## the aqueous cleavage of the Si-N bond of Si(NHSiH3)3-NH2 (a cluster model of silicon nitride) by HO2⁻ (keeping its O-O bond), 3 further explicit waters, etchant at 1 mol/L, associative path
LC-ωPBE-D3(BJ)/SMD//B3LYP-D4 results
remark: this method missed its lab check; ωB97M-V's Si-N barriers are far below those from measured etch rates
Gibbs energy barrier at 25 °C (largest rise from the reactants or any minimum reached first): 54.6 kJ/mol
log10 of the Eyring rate per bond in s⁻¹ (25 °C, 1 mol/L of etchant): 3.2

## elementary step MoCl₄* → MoCl₃* + Cl* on H-covered Mo(110) with 5.3 preadsorbed H atoms per nm², surface cell area 1.12 nm²
harmonic transition-state theory on r²SCAN+rVV10//rev-vdW-DF2 results
remark: the same calculation in rev-vdW-DF2 missed its lab check on clean surfaces' barriers; the barrier may be too low, as DFT didn't follow the whole path; may be too fast, as any rise to the separated fragments isn't counted
log10 of the reaction probability per collision from the gas (300 °C, if the layer doesn't block it): 0.0

## single Mo adatom on bare CoSi2(111), ending in a Si-Co-Si trilayer
rev-vdW-DF2 results
remark: the same calculation in r2SCAN+rVV10 missed its lab check on metal adatoms
adsorption energy from the free atom (negative if bound): -6.412 eV

## amorphous InGaZnO_x (In/Ga/Zn molar ratio 1/1/4), Zn atom (bonded to 4 O; 3.69 Å from the defect) at an O vacancy holding two H (charge +2; as one H on metal and a hydroxyl; the missing O was bonded to 1 Ga and 2 Zn; nearest metals Ga at 1.8 Å, Zn at 1.9 Å, Zn at 2.9 Å, Ga at 3.3 Å and Zn at 3.4 Å)
HSE06 on r²SCAN geometries results
remark: such values missed their lab check; a learned potential made the glass; the sign means little, as η is near 1
quadrupole coupling C_Q of ⁶⁷Zn: 18.0 MHz

## amorphous InGaZnO4 (cooled at 3 K/ps), O atom (neighbours Ga at 1.91 Å (which has 5 O), Ga at 1.92 Å (5 O), Zn at 1.94 Å (4 O); 2.79 Å from the defect) at an O vacancy holding one H (charge +1; as H on metal; the missing O was bonded to 1 Ga and 3 Zn; nearest metals Ga at 1.8 Å, Zn at 1.9 Å, Zn at 2.9 Å, Zn at 3.1 Å and Ga at 3.3 Å)
r²SCAN results
remark: not checked against measurements; a learned potential made the glass; includes a lasting rearrangement of the glass; without the cell's charged background, about 0.2 eV higher per unit of positive charge; with the core hole its sign may differ
initial-state O 1s binding-energy shift (relative to its element's mean in the defect-free film): 0.32 eV
initial-state O 1s binding-energy shift (relative to the same atom without the defect): 0.28 eV

## gaseous SiMe2(tBu), name: (tert-butyl)dimethylsilicon
ωB97X-D3(BJ) results
shortest Si-C distance (center to ligand): 1.883 Å
longest Si-C distance (center to ligand): 1.910 Å
smallest C-Si-C angle: 109 degrees
largest C-Si-C angle: 111 degrees

## ZrO₂ (Pca2₁) doped with Sn at 12.5% of the cation sublattice, stress-free boundary conditions, one quasirandom Zr₂₈Sn₄O₆₄ simulation cell, whole-cell polarization switching that swaps polar and spacer layers
GGA-PBEsol results
remark: not checked against measurements
energy of the reversed state relative to the start, with the dopants left in place: 0.7 meV per formula unit
spontaneous polarization (half the charge switched along c): 49.1 μC/cm²

## carbon-doped oxide (SiCOH) with one CH3 per Si (amorphous Si₂₂C₂₂O₃₃H₆₆ model), reaction Si-O + HBr → Si-Br + H-O of one molecule with one Si-O bond, at one 1.64 Å bond picked for a low transition state, with the attacked Si bonded to O at 1.61, O at 1.64, O at 1.64 and C at 1.84 Å, and the leaving O to 2 Si at an angle of 127° to the bond
r²SCAN+rVV10 results
remark: this method missed its lab check on reaction energies; the glass is a bond-switching model
free energy of reaction (each gas at 1 bar, 25 °C): 0.76 eV
free energy of reaction (each gas at 1 bar, 400 °C): 1.30 eV
free energy of reaction (each gas at 1 bar, 900 °C): 1.99 eV